First-principles data

* bare TiN(100) surface relative to an amorphous Si3N4 surface with NH2 and NH densities of 4.3 and 4.3 nm⁻², initial uptake of tris(acetylacetonato)rhodium with no inhibitor, 10 Pa precursor partial pressure: transition-state theory on optB88-vdW//r2SCAN+rVV10 (no better than guessing on published processes) (remark: r2SCAN+rVV10 missed its lab check on sticking probabilities; first steps on ideal surfaces, not a film's selectivity; one patch of a glass that a learned potential made; the slab has a lower form; this approach missed its lab check on selectivity; uptake on Si3N4 may be too low; uptake on TiN(100) may be too high) orders of magnitude in uptake-rate ratio, TiN(100) over Si3N4, at 150 °C 11.8, orders of magnitude in uptake-rate ratio, TiN(100) over Si3N4, at 250 °C 10.7, orders of magnitude in uptake-rate ratio, TiN(100) over Si3N4, at 350 °C 10.1